Computed values

Compound; Symmetry; System; Theory; Result
AgAu7CuSn2; Cm; -1.5% uniaxial strain along [100]; HSEsol; density of states within about 0.4 eV of the Fermi level 0.268 states/eV per atom
Ba3FeO9Sn2; #164; uniaxial [11-20] strain of -1.6%; optPBE-vdW; "density of states within about 0.4 eV of the Fermi level 0.106 states/eV per atom; spin polarisation near the Fermi level 39.90 %; largest spin moment on one atom 3.157 μB; energy relative to the unstrained cell 1.624 meV/atom; uniaxial stress, positive in tension -2.215 GPa"
GeLa6S2Te3; #12; +2.4% strain along [010], no Poisson relaxation; PBEsol; "density of states within about 0.4 eV of the Fermi level 0.494 states/eV per atom; energy relative to the unstrained cell 5.645 meV/atom; uniaxial stress, positive in tension 2.492 GPa"
Ge6SiSn5; #156; (0001) in-plane biaxial strain of -2%; MS-B86bl; density of states within about 0.4 eV of the Fermi level 0.077 states/eV per atom